Computed values

## Rb2CaThS4 in P2/m
r²SCAN + spin-orbit coupling results
spin-splitting energy ΔE (VB): 0.00 meV
valence-band linear Rashba/Dresselhaus spin-splitting coefficient: 0.00 eV Å
spin-orbit-induced spin splitting in the conduction band: 0.00 meV
conduction-band spin-splitting coefficient α: 0.00 eV Å

## Ba2CaMoO6 in C2/m
r²SCAN + spin-orbit coupling results
spin-splitting energy ΔE (VB): 0.00 meV
valence-band linear Rashba/Dresselhaus spin-splitting coefficient: 0.00 eV Å
spin-orbit-induced spin splitting in the conduction band: 0.00 meV
conduction-band spin-splitting coefficient α: 0.00 eV Å

## C12H19O4P in P21
r²SCAN + spin-orbit coupling results
spin-splitting energy ΔE (VB): 0.00 meV
spin-orbit-induced spin splitting in the conduction band: 0.00 meV

## Li2PbSe4Si in Cm
r²SCAN + spin-orbit coupling results
spin-splitting energy ΔE (VB): 0.00 meV
valence-band linear Rashba/Dresselhaus spin-splitting coefficient: 0.12 eV Å
spin-orbit-induced spin splitting in the conduction band: 740 meV

## Ca(SCN)2·4H2O in P3221
r²SCAN + spin-orbit coupling results
spin-splitting energy ΔE (VB): 0.00 meV
spin-orbit-induced spin splitting in the conduction band: 0.00 meV

## Br6In2NaRb in R3
r²SCAN + spin-orbit coupling results
spin-splitting energy ΔE (VB): 0.00 meV
valence-band linear Rashba/Dresselhaus spin-splitting coefficient: 0.06 eV Å
spin-orbit-induced spin splitting in the conduction band: 0.00 meV
conduction-band spin-splitting coefficient α: 0.07 eV Å

## Na3Y(PO4)2 in C2/m
r²SCAN + spin-orbit coupling results
spin-splitting energy ΔE (VB): 0.00 meV
valence-band linear Rashba/Dresselhaus spin-splitting coefficient: 0.00 eV Å
spin-orbit-induced spin splitting in the conduction band: 0.00 meV
conduction-band spin-splitting coefficient α: 0.00 eV Å

## C7H8BNO2 in P212121
r²SCAN + spin-orbit coupling results
spin-splitting energy ΔE (VB): 0.00 meV
spin-orbit-induced spin splitting in the conduction band: 0.00 meV